InAlS$_{3}$ in Cc, no. 9 by DFT (PBEsol) (remark: doubtful) => hole effective mass m$_{h}$* harmonically averaged over directions 0.879 m0
Ir$_{4}$ZnAlB$_{4}$ in C2/m, no. 12, (110) slab, t$_{film}$ = 8.5 Å by DFT (PBE) => DOS within ~0.2 eV of E$_{F}$ 0.552 states/eV per atom
dyscrasite (Ag$_{3}$Sb) in Pmm2, no. 25, Ag-site Cd (site 3 of 3), doped with 4.17% cadmium by DFT (PBE) => DOS within ~0.4 eV of E$_{F}$ 0.307 states/eV per atom
Ti$_{2}$CuAl in Pmmm, no. 47 by DFT-LDA => DOS within ~0.4 eV of E$_{F}$ 0.968 states/eV per atom
Pd$_{3}$Cu in I4/mmm, no. 139 by DFT (PBEsol) => mean atomic volume 13.9 Å^3/atom
chalcopyrite AgGaS2 in I-42d, (110) surface, 4.0 Å film by SevenNet-0 (machine-learned potential) => surface energy per unit area 0.28 J m-2
CoAgCu$_{3}$ in Imm2, no. 44 by EAM (force field) (remark: doubtful: it relaxed to a cell whose proportions differ from the given one's by over 8%; without LO-TO splitting) => highest Γ-point phonon frequency 254 cm^-1
HfSeTe in P3m1 by r2SCAN meta-GGA => DOS within ~0.2 eV of E$_{F}$ 0.137 states/eV per atom
ordered Si$_{1.5}$Ge$_{0.5}$C in I$\bar{4}$m2, no. 119, (100) slab, t$_{film}$ = 4.9 Å by PET-OMAD-S (machine-learned potential) => surface energy per unit area 1.59 J m-2
ordered In$_{0.5}$Ga$_{0.5}$S in R3m, no. 160, 2D sheet, 2-layer-thick film by HSE06@PBE (remark: doubtful) => ionisation energy 6.77 eV
CuAl$_{5}$ in Cmmm, no. 65 by DFT (PBEsol) => mean atomic volume 15.2 Å^3/atom
ordered Al$_{0.5}$Ga$_{1.5}$O$_{3}$ in Cm, no. 8 by DFT (PBEsol) => maximum zone-centre vibrational frequency of the computational cell 753.5 cm^-1, formation energy referenced to the C2/m phases of Ga$_{2}$O$_{3}$ and Al$_{2}$O$_{3}$ -3.468 meV atom⁻¹
ZrNb$_{3}$B$_{8}$ in P6/mmm, no. 191 by revTPSS => theoretical bandgap 0.00 eV
Mg$_{2}$CdZnO$_{4}$ in R3m, no. 160, (11$\bar{2}$0) slab, t$_{film}$ = 4.7 Å by vdW-DF => surface energy per unit area 1.63 J m-2
In2PAs in R-3m, (11-20) surface, 7.8 Å film by r2SCAN meta-GGA => DOS within ~0.2 eV of E$_{F}$ 0.357 states/eV per atom
TiSiC$_{2}$ in P3m1, no. 156, Si-site In (site 2 of 3), 1-in-9 replacement by LAK (remark: doubtful: the moment doesn't fit the electron count, so bands are partly filled on this k-mesh) => net μ$_{spin}$ per cell 0.746 μ_B, largest atomic spin magnetic moment 0.115 μ_B
MgCdZn$_{6}$O$_{8}$ in Imm2, no. 44 by PBE+D3(BJ) (remark: doubtful: it includes the strain energy of another functional's geometry) => formation energy -1.49 eV/atom
4Hb-TaSe2 in P63/mmc, sheet, 2 layers by PBE+D3(BJ) (remark: doubtful) => work function φ 5.39 eV
TiSnSe4 in C2/m by DFT-LDA (remark: doubtful: it includes the strain energy of another functional's geometry) => formation energy -0.67 eV/atom
ordered AlAs$_{0.5}$Sb$_{0.5}$ in R3m, no. 160, Sb-site Ge, 1-in-7 replacement by r2SCAN meta-GGA => substitution energy 0.86 eV
ZrGa$_{3}$ in I4/mmm, no. 139, Ga-site Al (site 2 of 2), doped with 6.67% aluminum by r2SCAN meta-GGA => unit-cell parameter a 3.891 angstrom, lattice constant c 9.068 angstrom, mean distance between the dopant and its 12 nearest neighbours 2.903 angstrom, change in average atomic volume -0.175 %
Cs$_{3}$BrI$_{2}$ in P4/mmm, no. 123, (110) slab, t$_{film}$ = 12.5 Å by DFT-LDA => electron affinity (EA) 1.78 eV
hcp lanthanum in P6$_{3}$/mmc, no. 194, (10$\bar{1}$0) slab, t$_{film}$ = 15.9 Å by DFT (PBE) (remark: doubtful: the k-mesh, or the interpolation on it, may be too coarse) => DOS within ~0.2 eV of E$_{F}$ 1.775 states/eV per atom
Ge2SiN4 in Cc, In substituting for Ge (site 1 of 2), 1 in 8 by DFT (PBE) => unit-cell parameter a 6.920 angstrom, b-axis lattice constant 9.583 angstrom, lattice constant c 5.878 angstrom, mean distance between the dopant and its 4 nearest neighbours 2.094 angstrom, change in average atomic volume 3.237 %